First-principles data

1. gas-phase reaction SbH2(NiPr2) → SbH3 + iPrN=CMe2: ωB97M-V//PBE0-D3(BJ) (remark: not checked against measurements) ΔH‡ (298 K), one step 257.8 kJ mol⁻¹, ΔG‡ (298 K, 1 bar), one step 260 kJ mol⁻¹, ΔG‡ (500 K, 1 bar), one step 260 kJ mol⁻¹, ΔG‡ (700 K, 1 bar), one step 260 kJ mol⁻¹
2. CO2/NiAl(110) adsorption system with a bare substrate, undissociated, 1.08 molecules/nm²: vdW-DF2 (remark: at best metastable, as a reacted form is lower in r2SCAN+rVV10) d_min(C_ads-Ni_surf) 1.93 Å
3. SrPtGe (P2_13, No. 198), structure optimized with r2SCAN: HSE06 ρλ at constant λ 41.8 ×10⁻¹⁶ Ω m²
4. an O vacancy with added N near the interface of amorphous Al2O3 on amorphous InGa3Zn2O8, 1.1 Å into the amorphous InGa3Zn2O8 from interface 1: TASK (remark: one site in one model; a metastable level in HSE06; the glass itself may hold the carrier; includes a wider rearrangement of the stack; an unsure charge correction; its depth differs with its charge; the same calculation in HSE06 missed its lab check) (+4/+3) charge transition level above the a-InGa3Zn2O8 VBM 0.54 eV
5. gas-phase reaction SiCl3I → SiCl3 + I: a collision-limit estimate on PBE0-D3(BJ) (remark: not checked against measurements) log10 of the upper-bound first-order rate constant (s⁻¹) in the high-pressure limit at 200 °C -15.4, log10 of the upper-bound first-order rate constant (s⁻¹) in the high-pressure limit at 300 °C -9.8, log10 of the upper-bound first-order rate constant (s⁻¹) in the high-pressure limit at 400 °C -5.8
6. dissociation of adsorbed CH3O into adsorbed HCHO and H on Cu(111): r²SCAN+rVV10//rev-vdW-DF2 (remark: the same calculation in rev-vdW-DF2 missed its lab check) activation energy (Ea) relative to the adsorbed reactant state 1.33 eV
7. methylated amorphous SiO2 as a model for SiOCH, with 2.8 Si–CH3 nm⁻² and 1.4 OH nm⁻², reaction C-H* + RuO4 → C-(RuO4·H)* at a full inhibitor layer of octylphosphonic acid (bound by OctPO3H2 + OH* → PC8H18O3* + H2O; 0.7 per nm²), in-plane cell area 1.45 nm²: ωB97M-V//r²SCAN+rVV10 (remark: not checked against measurements; an unconfirmed saddle; one patch of a glass that a learned potential made; the slab may have a lower form) TS energy relative to separated reactants 0.72 eV, activation energy Ea referenced to the adsorbed state 1.21 eV, change in transition-state energy due to the inhibitor (inhibited − uninhibited, most favorable site on each) -0.07 eV
8. InGaZnO4 (P2/m, No. 10), N–Sn complex (N_O–Sn_In), ordered cations, ground-state configuration in each charge state: DD-r²SCAN (remark: the pair may not be bound; not checked against measurements) relaxation volume at charge +1, Fermi level at the top of the valence band 2.9 Å^3, trace of the relaxation volume tensor for q = +1, EF at the CBM 6.6 Å^3
9. bare W(110), reaction Mo(PhEt)2 → C16H19Mo* + H* (by C-H scission; Mo(PhEt)2 = bis(ethylbenzene)molybdenum) at a full inhibitor layer of (dimethylamino)trimethylsilane (bound by SiMe3(NMe2) → SiC5H14N* + ½ H2; 2.0 per nm²), less one molecule per cell,, 1.48 nm² cell, gas at 10 Pa: transition-state theory on rev-vdW-DF2//r²SCAN+rVV10 (remark: not checked against measurements; with estimated vibrations) kB T² d ln k/dT for the reaction from the adsorbed state at 250 °C 0.08 eV, log10(k/s⁻¹) from the adsorbed state at 250 °C 12.3, log kb (base 10, backward reaction, s⁻¹) at 250 °C 4.3
10. chlorine-terminated silicon (111) surface with one Cl on each topmost atom, recoil ejection of SiCl from the surface, surface-normal impulse toward the vacuum on all of SiCl, linked to the slab by 3 Si–Si bonds, its Si located 2.06 Å below the uppermost atom, 1.15 nm² cell at 0 K: PBEsol on r²SCAN geometries (remark: the same calculation in r2SCAN missed its lab check on differences between elements' cohesive energies) neutral SiCl removal energy at frozen geometry 5.94 eV
11. AlN(0001), with three F for every four top Al atoms, reaction Al* + F* + Sn(acac)2(g) → Al(acac)* + SnF(acac)(g) at a top Al atom (originally bonded to 3 N and 3 F), 1.33 nm² slab cell: ωB97M-V//r²SCAN+rVV10 (remark: not checked against measurements; the polar slab has an unscreened field) reaction energy of the ligand's uptake -2.35 eV
12. substitutional vanadium at the Mo site with an adjacent H adatom in free-standing monolayer 2H-MoTe2: dielectric-dependent range-separated hybrid r²SCAN lowest-energy charge state for a mid-gap Fermi level 0.00 e, highest accessible stable charge state q 1 e, lower end of the range of stable charges -1 e
13. w-GaN:Sc with Sc at 50% of cation sites, (0001) film, biaxial strain ε = 0%, one quasi-random cation arrangement in a Ga24Sc24N48 cell: r²SCAN+rVV10 theoretical density 4.690 g/cm3, effective frequency of polar phonons polarized perpendicular to c 536 1/cm, effective frequency of polar phonons polarised along c 423 1/cm
14. C (Fd-3m, No. 227), Ge_i diffusion, path: the lowest for long-range travel, charge +2: r²SCAN (remark: a rival form or path lies close; this method missed its lab check) lowest principal value of the elastic dipole difference, saddle point minus orientation-averaged ground state (positive = expansive) -37.3 eV, middle eigenvalue of ΔP = P_saddle − ⟨P_ground state⟩, with ⟨ ⟩ the average over orientations (positive for lattice expansion) -3.2 eV, largest principal value of the saddle-point elastic dipole tensor relative to the orientationally averaged ground-state dipole tensor (positive for lattice expansion) 35.3 eV
15. 4H-SiC (P6_3mc, No. 186), B–H complex (B_Si–H_i), 4H polytype, charge -1, spin 1/2, on the hexagonal site of Si, about C3v symmetry, nucleus: H with 1 C at 1.09 Å, part of the defect, 1.71 Å from the atom with the most spin: PBEsol on HSE06 geometries A_iso(¹H) -5.13 MHz, ¹H dipolar hyperfine coupling T (A∥ = a_iso + 2T) 8.26 MHz, ∫(ρ↑ − ρ↓) dV over the atom's Voronoi cell 0.027 electrons
16. w-AlN:Lu with Lu at 8.33% of cation sites, (0001) thin film, in-plane biaxial strain -3%, one Al44Lu4N48 quasirandom supercell, homogeneous ferroelectric switching along the path through the planar h-BN-like configuration: r²SCAN+rVV10 anion switching displacement relative to the cations (mean) 1.282 Å, effective charge of an anion over its travel -2.90 e
17. Zr2SnC MAX phase: r²SCAN + Boltzmann transport with electron-phonon scattering (remark: this method missed its lab check on Hall coefficients for a constant mean free path) ordinary Hall effect (OHE) coefficient in a weak a-axis magnetic field at 295 K (negative for electrons) -2.14 ×10⁻¹⁰ m³/C, low-field ordinary Hall coefficient RH at 295 K for B ∥ c 0.086 ×10⁻¹⁰ m³/C, low-field ordinary Hall constant at 295 K, averaged over field directions (positive if hole-like) -1.40 ×10⁻¹⁰ m³/C, phonon-limited Hall mobility at 295 K from direction-averaged transport coefficients 8.0 cm²/(V s)
18. Mo in place of one Si atom 0.4 Å below the Si-terminated TaSi2(10-12) surface: BEEF-vdW on rescaled rev-vdW-DF2 geometries (remark: the same calculation in rev-vdW-DF2 missed its lab check on pure metals) reaction energy ΔE for host + Mo(s) → Mo-substituted host + Si(s) 2.07 eV, energy change on moving the impurity to this site from an equivalent site 4.2 Å below the surface -0.04 eV
19. Ni adatom on Al-terminated D513 Ni2Al3(10-10), bulk-terminated, minimum-surface-energy termination: r²SCAN (remark: this method missed its lab check on pure metals' adatoms; a lower form of the defect may exist; uses lower magnetic states in which it wasn't relaxed) hopping barrier along [010] 1.20 eV, Q∥ (E_f + Em) for diffusion parallel to [010], stoichiometric crystal at 300 °C 2.30 eV, migration energy Em for motion across [010] 1.32 eV, activation energy for diffusion perpendicular to [010] (formation + migration), stoichiometric crystal at 300 °C 2.42 eV, saddle-point energy for migration across [010] relative to the path's lowest metastable state 0.57 eV
20. gas-phase reaction SnMe(NH2)3 → SnMe(NH2)2 + NH2: a collision-limit estimate on ωB97M-V//PBE0-D3(BJ) (remark: not checked against measurements) log10 of the upper-bound first-order rate constant (s⁻¹) in the high-pressure limit at 200 °C -15.7, log10 of the upper-bound first-order rate constant (s⁻¹) in the high-pressure limit at 300 °C -9.7, log10 of the upper-bound first-order rate constant (s⁻¹) in the high-pressure limit at 400 °C -5.5
21. aqueous complexation of [Fe(C2O4)(H2O)4]⁺ by C2O4²⁻ yielding [Fe(C2O4)2(H2O)2]⁻ + 2 H2O, ligand, in any protonation state: oxalate: r²SCAN-D4/SMD//B3LYP-D4 with 12 explicit outer waters (remark: the same calculation in ωB97M-V/SMD missed its lab check; the method's mean absolute error on like measurements is 1.9 log units) log stability constant (log₁₀ K) at 25 °C 8.7
22. gaseous MoF4⁺, doublet, cation of: molybdenum tetrafluoride: ωB97X-D3(BJ) Hirshfeld charge of the molybdenum atom 1.36 e, partial charge per F atom (Hirshfeld) -0.09 e, spin population (Hirshfeld) of the molybdenum atom 0.78, Hirshfeld spin population per F atom 0.05
23. AlMe2Cl adsorbed on bare α-Al2O3(1-102), undissociated, 0.82 molecules/nm²: r²SCAN+rVV10 d_min(Cl_ads-Al_surf) 2.33 Å, d_min(C_ads-Al_surf) 2.12 Å, d_min(Al_ads-O_surf) 1.91 Å, maximum change in Al–Cl bond length upon adsorption 0.252 Å, maximum change in Al–C bond length upon adsorption 0.204 Å
24. WO3 (P2_1/c, No. 14), substitutional Sn on the W site: HSE06 (remark: this charge state isn't settled) shortest Sn–O bond length, q = +2 1.92 Å, displacement of Sn from the lattice site in charge state +2 0.67 Å, shortest Sn–O bond length, q = -2 1.97 Å, displacement of Sn from the lattice site in charge state -2 0.09 Å, shortest Sn–O bond length, q = -3 1.96 Å, displacement of Sn from the lattice site in charge state -3 0.12 Å
25. amorphous indium gallium zinc oxide with an atomic ratio of In:Ga:Zn = 3:1:1, O atom (neighbours Ga at 1.89 Å (which has 4 O), In at 2.04 Å (5 O), In at 2.06 Å (3 O); 2.52 Å from the defect) at an O vacancy holding one H (charge 0; as H on metal; the missing O was bonded to 4 In; nearest metals In at 2.1 Å, In at 2.1 Å, In at 2.6 Å, In at 2.6 Å and In at 2.9 Å): r²SCAN (remark: not checked against measurements; a learned potential made the glass; it may ionize in a larger cell; this form is never the stable one in HSE06) ¹⁷O Fermi contact term -37.5 MHz, smallest-magnitude principal value of the ¹⁷O hyperfine tensor -25.3 MHz, intermediate-magnitude ¹⁷O A-tensor principal component -25.5 MHz, principal value of A(¹⁷O) with the largest magnitude -61.8 MHz
26. fluorinated monoclinic HfO2(-111) surface (18.3 F/nm²), C atom (bonded to 3 H and C; one of 2 alike) of intact adsorbed acetylacetone (enol), θ = 0.76 nm⁻²: r²SCAN on r²SCAN+rVV10 geometries (remark: the surface is metastable, as it has a lower form; a bond of the surface opens) ground-state Bader charge of C -0.03 e, Bader charge of C with the core hole (hole charge included) -1.12 e, extra electrons in the adsorbate's Bader volumes with the core hole relative to the ground state (overestimate of charge transfer) 0.10, range of initial-state C 1s core-level shifts among like atoms (max − min) 0.13 eV
27. bare, unpassivated NiSi(010) (space group No. 62, Pnma setting, b shortest), F atom (bonded to Si of the surface) of reacted MoF6 (split into F4Mo (on Ni and Si) and 2 × F (on Si)), θ = 0.89 nm⁻²: r²SCAN+rVV10 (remark: the thin slab distorts; the surface is metastable, as it has a lower form; other products may be lower) r(F_ads–Si_surf) 1.60 Å, height z (z = 0 at the top heavy atom of the adsorbate-free surface) 1.5 Å
28. isolated system of one neutral oxygen atom and one neutral chromium atom, pair energy minus the sum of the isolated-atom energies, lowest state found: scalar-relativistic MP2 (remark: not checked against measurements) E_int at R = 0.125 Å 9511.4 eV, E_int at R = 0.15 Å 6930.7 eV, E_int at R = 0.2 Å 3973.9 eV, E_int at R = 0.25 Å 2458.1 eV, E_int at R = 0.3 Å 1623.3 eV, E_int at R = 0.35 Å 1131.8 eV
29. amorphous indium gallium zinc oxide with an atomic ratio of In:Ga:Zn = 4:2:3, Zn atom (neighbours O at 1.87, 1.93, 2.01 and 2.03 Å; nearest metal Zn at 2.97 Å; 4.43 Å from the defect) at an O vacancy (charge +1; the missing O was bonded to 1 In, 1 Ga and 1 Zn; nearest metals Ga at 1.7 Å, In at 2.3 Å, Zn at 2.4 Å, In at 2.9 Å and Zn at 3.2 Å): r²SCAN (remark: not checked against measurements; a learned potential made the glass; it may ionize in a larger cell; the isotropic part lacks core polarization; this form is never the stable one in HSE06) ⁶⁷Zn Fermi contact coupling constant 12.0 MHz, smallest-magnitude principal value of the ⁶⁷Zn hyperfine tensor 11.2 MHz, zinc-67 principal hyperfine parameter A of intermediate magnitude 11.3 MHz, ⁶⁷Zn HFC tensor principal value of greatest magnitude 13.4 MHz
30. Al(NMe2)3 adsorbed on hydroxylated monoclinic ZrO2(-111), with 4.5 bridging OH per nm², undissociated, 0.75 molecules/nm²: HSE06-D3//r²SCAN+rVV10 (remark: not checked against measurements; counts from the monomer, though the vapour can be largely dimers; a bond of the surface opens) E_slab+ads − E_slab − E_ads,free -3.69 eV
31. an O vacancy near the interface of monoclinic HfO2(001) on amorphous SiO2, 0.6 Å into the amorphous SiO2 from interface 2, at a site bonded to 1 Hf + 1 Si, Fermi level at the VBM of monoclinic HfO2, against O2 molecules: HSE06 (remark: one site in one model; not checked against measurements) defect formation energy E_f for q = +1 2.39 eV, defect formation energy E_f for q = 0 5.49 eV, defect formation energy E_f for q = -1 10.77 eV, defect formation energy E_f for q = -2 16.58 eV
32. elementary step cyclo[CH(O)CH2CHCHCHCH]* → cyclo[CCH2CH(O)CHCHCH]* + H* on the Mo(110) surface: RPBE//rev-vdW-DF2 activation energy (Ea) relative to the adsorbed reactant state 0.63 eV